Calculated properties

HfPdGa (P-62c)
functional: r2SCAN
hafnium phonon band centre: 107 cm^-1
palladium phonon band centre: 143 cm^-1
gallium phonon band centre: 162 cm^-1

Si3C (P-4m2)
functional: r2SCAN
silicon phonon band centre: 371 cm^-1
carbon phonon band centre: 557 cm^-1

Sr2GaSbSe5 (Cmc21)
functional: r²SCAN+rVV10
strontium phonon band centre: 104 cm^-1
gallium phonon band centre: 171 cm^-1
antimony phonon band centre: 106 cm^-1
selenium phonon band centre: 128 cm^-1

skutterudite iridium triarsenide
functional: r2SCAN
iridium phonon band centre: 159 cm^-1
arsenic phonon band centre: 214 cm^-1

tetragonal lithium indium oxide
functional: r2SCAN
lithium phonon band centre: 288 cm^-1
indium phonon band centre: 181 cm^-1
oxygen phonon band centre: 386 cm^-1

C10H8CdN2O2S2 (P21/c)
functional: r²SCAN+rVV10
nitrogen phonon band centre: 828 cm^-1
hydrogen phonon band centre: 1663 cm^-1
cadmium phonon band centre: 103 cm^-1
carbon phonon band centre: 844 cm^-1
oxygen phonon band centre: 452 cm^-1
sulfur phonon band centre: 269 cm^-1

Y2CdGe2 (P4/mbm)
functional: r2SCAN
yttrium phonon band centre: 141 cm^-1
cadmium phonon band centre: 84 cm^-1
germanium phonon band centre: 157 cm^-1

SrCu3Mn4O12 (Im-3)
functional: r²SCAN+U
strontium phonon band centre: 186 cm^-1
copper phonon band centre: 217 cm^-1
manganese phonon band centre: 314 cm^-1
oxygen phonon band centre: 453 cm^-1

BaSr2O3 (P-3m1)
functional: r2SCAN
barium phonon band centre: 101 cm^-1
strontium phonon band centre: 138 cm^-1
oxygen phonon band centre: 274 cm^-1

Ca2Sn3O8 (C2/m)
functional: r2SCAN
calcium phonon band centre: 220 cm^-1
tin phonon band centre: 210 cm^-1
oxygen phonon band centre: 440 cm^-1

K3InP2 (Ibam)
functional: r²SCAN+rVV10
potassium phonon band centre: 107 cm^-1
indium phonon band centre: 116 cm^-1
phosphorus phonon band centre: 205 cm^-1

C2H6ClCuSe (P21/c)
functional: r²SCAN+rVV10
copper phonon band centre: 115 cm^-1
carbon phonon band centre: 642 cm^-1
hydrogen phonon band centre: 1615 cm^-1
selenium phonon band centre: 178 cm^-1
chlorine phonon band centre: 147 cm^-1

α-Gd2NCl3
functional: r2SCAN
gadolinium phonon band centre: 121 cm^-1
nitrogen phonon band centre: 473 cm^-1
chlorine phonon band centre: 161 cm^-1

Sc3CoC4 (Immm)
functional: r2SCAN
scandium phonon band centre: 269 cm^-1
cobalt phonon band centre: 236 cm^-1
carbon phonon band centre: 578 cm^-1

Sr3US6 (R-3c)
functional: r²SCAN+rVV10
strontium phonon band centre: 108 cm^-1
uranium phonon band centre: 131 cm^-1
sulfur phonon band centre: 209 cm^-1

Sr2AlSbTe5 (Cmc21)
functional: r²SCAN+rVV10
strontium phonon band centre: 93 cm^-1
aluminum phonon band centre: 272 cm^-1
antimony phonon band centre: 98 cm^-1
tellurium phonon band centre: 92 cm^-1

Rb2MnTe2 (Ibam)
functional: r²SCAN+rVV10
rubidium phonon band centre: 69 cm^-1
manganese phonon band centre: 154 cm^-1
tellurium phonon band centre: 84 cm^-1

FrClF4 (C2/c)
functional: r2SCAN
francium phonon band centre: 41 cm^-1
chlorine phonon band centre: 354 cm^-1
fluorine phonon band centre: 225 cm^-1

BiMnS2Cl (Pnma)
functional: r2SCAN
bismuth phonon band centre: 76 cm^-1
manganese phonon band centre: 132 cm^-1
sulfur phonon band centre: 229 cm^-1
chlorine phonon band centre: 143 cm^-1

SrTaO3 (Pnma)
functional: r2SCAN
⟨ωph⟩: 307 cm^-1
Debye temperature from the mean phonon frequency: 588 K
largest phonon DOS gap: 156 cm^-1
ZPE: 57.0 meV per atom
constant-volume specific heat (Cv, 298 K): 0.319 J/(g K)

SrCaAgBi (F-43m)
functional: r²SCAN+rVV10
⟨ωph⟩: 89 cm^-1
Debye temperature from the mean phonon frequency: 171 K
largest phonon DOS gap: 17 cm^-1
ZPE: 16.6 meV per atom
constant-volume specific heat (Cv, 298 K): 0.220 J/(g K)

Zr5CuBi3 (P63/mcm)
functional: r2SCAN
zirconium phonon band centre: 152 cm^-1
copper phonon band centre: 141 cm^-1
bismuth phonon band centre: 101 cm^-1

SnGe7Te8 (R3m)
functional: r²SCAN+rVV10
tin phonon band centre: 92 cm^-1
germanium phonon band centre: 112 cm^-1
tellurium phonon band centre: 94 cm^-1

TlBa2NbO6 (I4/m)
functional: r2SCAN
thallium phonon band centre: 125 cm^-1
barium phonon band centre: 95 cm^-1
niobium phonon band centre: 249 cm^-1
oxygen phonon band centre: 346 cm^-1